DFT-PBEsol gives Sc2TaNbO8 [Cm] a mean Sc–neighbor distance (6 nearest neighbors) of 2.107 Å. DFT (r2SCAN) gives N substituting for O (N(O)) (site 10 of 10) in TaNbV2O10 [Pm] (5% N-doped) a unit cell dimension a of 3.947 Å, a length of lattice vector b of 3.737 Å, a c of 12.38 Å, a mean separation between the doped site and its nearest neighbour (NN) of 1.668 Å and a ΔV_atom/V_atom of 0.207 %. PW91 predicts that a neutral H interstitial (H(i)) in ScTaB4 [Pmmm] (supercell of 24 atoms) has a N(E) within ~0.4 eV of EF of 0.140 states/eV per atom. PET-MAD-S 1.6+D3(BJ) (machine-learned potential) gives In2Ga2Se3Te [Pm] a formation energy from the elements of -0.59 eV per atom. PET-OMAD-S (machine-learned potential) gives BaSr3 [Fm-3m] an arithmetic mean of the Voigt and Reuss shear moduli of 6.31 GPa, a VRH Young's modulus of 15.74 GPa, a ΔH_mix from the Im-3m end members Ba and Sr of 0.795 meV per atom and a ν (Hill average) of 0.247. DFT-PBE gives a slab model of the (0001) surface of LaCl3 (approximately 9 Å thick, with Br on the outermost Cl sites) a nearest-neighbor distance averaged over all atoms of 2.877 Å, a vertical distance between the top and bottom atoms of 7.306 Å and a distance from a substituted site to the nearest host atom in the film of 2.911 Å. HSE06@PBE predicts that a (100)-oriented surface of Ga2Al3P2As3 [Imm2] (8.0 Å slab) has an electron affinity (EA) of 3.89 eV. hybrid DFT (HSE06) predicts that a (100) film of HfO2 (about 9 Å thick, with Zr for the outermost Hf) has a calculated lowest direct bandgap of 4.471 eV. PET-OMat-S (machine-learned potential) gives neutral In on the P site (In(P)) (site 3 of 3) in In3P2Sb [P2] (24-atom supercell, referenced to the pure elements) an energy of formation of 1.54 eV. DFT-PBE gives In2Fe2CSe [P4mm] a N(E) within ~0.4 eV of EF of 0.572 states/eV per atom. CHGNet 0.3.0 (machine-learned potential) predicts that AgCoAlO3 [Imm2] (remark: not the ground state) has a θD from the mean sound velocity of 283.9 K. DFT-PBEsol gives a (100)-oriented surface of Cd3SeS2 [Imm2] (4.2 Å slab) an electron affinity (EA) of 3.86 eV. DFT (r2SCAN) gives Ca substituting for Sr (Ca(Sr)) in SrRuO3 [Imma] (1-in-6 replacement) a N(E) within ~0.4 eV of EF of 0.276 states/eV per atom, an electron spin polarization in an energy window around EF of -85.47 %, a total spin moment ms of the cell of 12 μB and a maximum site-projected spin moment of 1.120 μB. HSE06@PBE gives the (11-20) surface of SrPbF4 [R-3m] (4.2 Å film) an electron affinity (EA) of 1.32 eV. DFT-PBEsol gives a neutral O interstitial (O(i)) in CuCr2S4 [I4_1/amd] (supercell of 28 atoms) a N(E) within ~0.4 eV of EF of 0.381 states/eV per atom, an electron spin polarization in an energy window around EF of 71.22 %, a total spin moment ms of the cell of 19.99 μB and a maximum site-projected spin moment of 2.430 μB. PET-OMAD-S (machine-learned potential) predicts that a (11-20)-oriented surface of TaNb2HfC3 [R3m] (6.3 Å slab) has a surface formation energy of 3.13 J/m2.